First-principles data

LiAgCl$_{2}$ (P4/mmm); PBEsol; C$_{13}$ 35.22 GPa; C$_{33}$ 71.83 GPa; C$_{44}$ 10.83 GPa
Sr₂RbAsBr₂ (P-6m2, hexagonal); r²SCAN; C$_{13}$ 11.18 GPa; C$_{33}$ 50.15 GPa; C$_{44}$ 13.01 GPa; Hill-averaged Poisson ratio 0.263; longitudinal sound velocity v$_{l}$ (polycrystalline) 3.371 km/s; polycrystalline transverse sound velocity 1.911 km/s
WMoS2Se2 (P-6m2); r2SCAN+D3(BJ); C$_{13}$ 10.67 GPa; C$_{33}$ 54.02 GPa; C$_{44}$ 17.31 GPa
In$_{2}$GaAl$_{3}$N$_{6}$ (P3m1); PBE; C$_{13}$ 87.72 GPa; C$_{33}$ 327.6 GPa; C$_{44}$ 69.21 GPa; Hill-averaged Poisson ratio 0.277; Vickers hardness predicted by an empirical model 12.63 GPa; longitudinal sound velocity v$_{l}$ (polycrystalline) 7.273 km/s
GeScSb$_{3}$S$_{7}$ (P3m1); rVV10; C$_{13}$ 20.92 GPa; C$_{33}$ 49.54 GPa; C$_{44}$ 17.39 GPa
CdZnSn$_{2}$O$_{6}$ (R3); PBEsol; C$_{13}$ 92.08 GPa; C$_{33}$ 179.7 GPa; C$_{44}$ 27.55 GPa; Hill-averaged Poisson ratio 0.362; longitudinal sound velocity v$_{l}$ (polycrystalline) 5.470 km/s; polycrystalline transverse sound velocity 2.542 km/s
In$_{3}$P$_{2}$Sb (P3m1); LDA (remark: doubtful); C$_{13}$ 34.99 GPa; C$_{33}$ 113.6 GPa; C$_{44}$ 23.89 GPa
ReSSe (R3m); optB88-vdW; C$_{13}$ 32.03 GPa; C$_{33}$ 54.34 GPa; C$_{44}$ 12.97 GPa